gaseous Mg(SiH3)Cl (name: chloro(silyl)magnesium) was studied in ωB97M-V//ωB97X-D3(BJ), where its Mg 3s AO contribution to the excess-electron MO (optimized anion) equals 50 %, its Si 3p AO contribution to the excess-electron MO (optimized anion) equals 11 %, its Si 3s AO contribution to the excess-electron MO (optimized anion) equals 7 %, its share of the attached electron's orbital in the relaxed anion not accounted for by the isolated atoms' occupied shells equals 25 % and its RMS radius of the excess-electron orbital in the relaxed anion equals 2.6 Å.
Within ωB97M-V//ωB97X-D3(BJ), gaseous MgCl(OMe) (name: chloro(methoxo)magnesium) is found to have a Mg 3s AO contribution to the excess-electron MO (optimized anion) of 62 %, a Cl 3p AO contribution to the excess-electron MO (optimized anion) of 6 %, a share of the attached electron's orbital in the relaxed anion not accounted for by the isolated atoms' occupied shells of 26 % and an RMS radius of the excess-electron orbital in the relaxed anion of 2.3 Å.
gaseous MgH(NMe2) (name: (dimethylamido)hydridomagnesium) was studied in ωB97M-V//ωB97X-D3(BJ), where its Mg 3s AO contribution to the excess-electron MO (optimized anion) equals 41 %, its H 1s AO contribution to the excess-electron MO (optimized anion) equals 14 %, its share of the attached electron's orbital in the relaxed anion not accounted for by the isolated atoms' occupied shells equals 41 % and its RMS radius of the excess-electron orbital in the relaxed anion equals 2.7 Å.
gaseous MgH2 (name: magnesium dihydride) was studied in ωB97M-V//ωB97X-D3(BJ) (remark: the ion is at best metastable), where its Mg 3s AO contribution to the excess-electron MO (optimized anion) equals 31 %, its H 1s AO contribution to the excess-electron MO (optimized anion) equals 20 %, its share of the attached electron's orbital in the relaxed anion not accounted for by the isolated atoms' occupied shells equals 50 % and its RMS radius of the excess-electron orbital in the relaxed anion equals 2.7 Å.
Within ωB97M-V//ωB97X-D3(BJ), gaseous MgCl(OEt) (name: chloro(ethoxo)magnesium) is found to have a Mg 3s AO contribution to the excess-electron MO (optimized anion) of 63 %, a Cl 3p AO contribution to the excess-electron MO (optimized anion) of 6 %, a share of the attached electron's orbital in the relaxed anion not accounted for by the isolated atoms' occupied shells of 26 % and an RMS radius of the excess-electron orbital in the relaxed anion of 2.3 Å.
gaseous Mg(NH2)(OtBu) (name: amido(tert-butoxo)magnesium) was studied in ωB97M-V//ωB97X-D3(BJ), where its Mg 3s AO contribution to the excess-electron MO (optimized anion) equals 57 %, its share of the attached electron's orbital in the relaxed anion not accounted for by the isolated atoms' occupied shells equals 33 % and its RMS radius of the excess-electron orbital in the relaxed anion equals 2.6 Å.
gaseous Mg(OMe)2 (name: dimethoxomagnesium) was studied in ωB97M-V//ωB97X-D3(BJ), where its Mg 3s AO contribution to the excess-electron MO (optimized anion) equals 59 %, its O 2p AO contribution to the excess-electron MO (optimized anion) equals 5 %, its share of the attached electron's orbital in the relaxed anion not accounted for by the isolated atoms' occupied shells equals 31 % and its RMS radius of the excess-electron orbital in the relaxed anion equals 2.5 Å.
gaseous MgBr (name: magnesium monobromide) was studied in ωB97M-V//ωB97X-D3(BJ), where its Mg 3s AO contribution to the excess-electron MO (optimized anion) equals 78 %, its Br 4p AO contribution to the excess-electron MO (optimized anion) equals 12 %, its share of the attached electron's orbital in the relaxed anion not accounted for by the isolated atoms' occupied shells equals 8 % and its RMS radius of the excess-electron orbital in the relaxed anion equals 2.3 Å.
gaseous Mg(SH) (name: (sulfanyl)magnesium) was studied in ωB97M-V//ωB97X-D3(BJ), where its Mg 3s AO contribution to the excess-electron MO (optimized anion) equals 72 %, its S 3p AO contribution to the excess-electron MO (optimized anion) equals 16 %, its share of the attached electron's orbital in the relaxed anion not accounted for by the isolated atoms' occupied shells equals 10 % and its RMS radius of the excess-electron orbital in the relaxed anion equals 2.5 Å.
gaseous Mg(iPr-amd) (name: (N,N'-diisopropylacetamidinato)magnesium) was studied in ωB97M-V//ωB97X-D3(BJ), where its Mg 3s AO contribution to the excess-electron MO (optimized anion) equals 71 %, its N 2p AO contribution to the excess-electron MO (optimized anion) equals 6 %, its share of the attached electron's orbital in the relaxed anion not accounted for by the isolated atoms' occupied shells equals 18 % and its RMS radius of the excess-electron orbital in the relaxed anion equals 2.6 Å.
Within ωB97M-V//ωB97X-D3(BJ), gaseous MgCl(OH) (name: chloro(hydroxo)magnesium) is found to have a Mg 3s AO contribution to the excess-electron MO (optimized anion) of 59 %, a Cl 3p AO contribution to the excess-electron MO (optimized anion) of 5 %, an O 2p AO contribution to the excess-electron MO (optimized anion) of 4 %, a share of the attached electron's orbital in the relaxed anion not accounted for by the isolated atoms' occupied shells of 28 % and an RMS radius of the excess-electron orbital in the relaxed anion of 2.5 Å.
gaseous Mg(OH)(OtBu) (name: (tert-butoxo)(hydroxo)magnesium) was studied in ωB97M-V//ωB97X-D3(BJ), where its Mg 3s AO contribution to the excess-electron MO (optimized anion) equals 59 %, its O 2p AO contribution to the excess-electron MO (optimized anion) equals 6 %, its share of the attached electron's orbital in the relaxed anion not accounted for by the isolated atoms' occupied shells equals 32 % and its RMS radius of the excess-electron orbital in the relaxed anion equals 2.6 Å.
gaseous MgCl(OtBu) (name: (tert-butoxo)chloromagnesium) was studied in ωB97M-V//ωB97X-D3(BJ), where its Mg 3s AO contribution to the excess-electron MO (optimized anion) equals 63 %, its Cl 3p AO contribution to the excess-electron MO (optimized anion) equals 6 %, its share of the attached electron's orbital in the relaxed anion not accounted for by the isolated atoms' occupied shells equals 25 % and its RMS radius of the excess-electron orbital in the relaxed anion equals 2.3 Å.
Within ωB97M-V//ωB97X-D3(BJ), gaseous Mg(SH)2 (name: bis(sulfanyl)magnesium) is found to have a Mg 3s AO contribution to the excess-electron MO (optimized anion) of 56 %, a S 3p AO contribution to the excess-electron MO (optimized anion) of 15 %, a share of the attached electron's orbital in the relaxed anion not accounted for by the isolated atoms' occupied shells of 26 % and an RMS radius of the excess-electron orbital in the relaxed anion of 2.5 Å.